1. OH-terminated MgO(111) with a bridging OH density of 13.1 nm⁻², surface Mg atom (bonded to 5 O, and to F of the adsorbate; 1.1 Å below the adsorbate-free surface's top heavy atom; Mg-O 1.99 to 2.16 Å, Mg-adsorbate F 1.96 Å) beside reacted WF6 (split into F5OW (with O from the slab, with no bond to the surface) and F (on Mg)), surface coverage 1.09 nm⁻²: r2SCAN on r2SCAN+rVV10 geometries (remark: other products may be lower) ground-state q_Bader(Mg) 1.67 e, net Bader charge of the core-ionized magnesium atom, core-hole charge included 2.32 e